Computed values

- amorphous In17Ge23Se60: r²SCAN+rVV10 (remark: a learned potential made the glass; its conductivities tend to be high) Cahill-Pohl minimum thermal conductivity at 300 K 0.32 W/(m K), Cahill-Pohl minimum thermal conductivity at high temperature 0.33 W/(m K), longitudinal speed of sound 2.64 km/s, transverse speed of sound 1.42 km/s
- amorphous 76La2O3·24Sc2O3: r²SCAN+rVV10 (remark: a learned potential made the glass) Cahill-Pohl minimum thermal conductivity at 300 K 0.76 W/(m K), Cahill-Pohl minimum thermal conductivity at high temperature 0.82 W/(m K), longitudinal speed of sound 4.67 km/s, transverse speed of sound 2.34 km/s
- amorphous 23.9La2O3·21Ta2O5·29TiO2·26.1GeO2: r²SCAN+rVV10 (remark: a learned potential made the glass) Cahill-Pohl minimum thermal conductivity at 300 K 0.78 W/(m K), Cahill-Pohl minimum thermal conductivity at high temperature 0.85 W/(m K), longitudinal speed of sound 4.36 km/s, transverse speed of sound 2.23 km/s
- amorphous Hf53Mg47 oxide: r²SCAN+rVV10 (remark: a learned potential made the glass) Cahill-Pohl minimum thermal conductivity at 300 K 1.0 W/(m K), Cahill-Pohl minimum thermal conductivity at high temperature 1.2 W/(m K), longitudinal speed of sound 5.32 km/s, transverse speed of sound 2.79 km/s